[hybrid DFT (HSE06)] triclinic ordered AlGe0.5Si0.5Se3 (P1): calculated smallest direct band-gap energy E_g,dir = 2.63 eV
[r2SCAN+U] tetragonal PbVO3 (P4mm), neutral Vac_{O}: vacancy-induced Δμ_tot = 2 μ_B
[DFT (r2SCAN)] monoclinic Zr4Ir2In5 (P2/m): theoretical density = 9.37 g/cc, energy relative to competing phases = 31 meV per atom, cohesive energy = 5.07 eV/atom, total DOS at the Fermi energy = 0.36 per eV per atom
[DFT (r2SCAN)] orthorhombic Y2Zr3IrPt2 (Cmcm): magnetization M = 0.0 μB per atom
[G0W0 from r2SCAN] monoclinic ordered W0.5Mo0.5O3 (P2_1): quasi-particle gap from single-shot GW = 3.28 eV
[DFT (r2SCAN)] BaBe4Si3 (P4/mmm), (103) surface (remark: perhaps lowered by a distortion): surface energy per unit area = 0.6 J/m²
[r2SCAN+U+rVV10] monoclinic HgFe12O13Cl12 (Pm): volume = 22 A^3/atom
[r2SCAN+rVV10] cristobalite-type boron arsenate: hole effective mass in the heaviest direction = 3.39 mₑ, VB1–VB2 splitting at the VBM = 0.30 eV, smallest vertical gap to the next band up among states near the conduction band edge = 2.93 eV, closest approach in energy of the top valence band to the next lower band around the VBM = 0.00 eV, absolute CBM offset between spin channels = 0.00 eV, absolute VBM offset between spin channels = 0.00 eV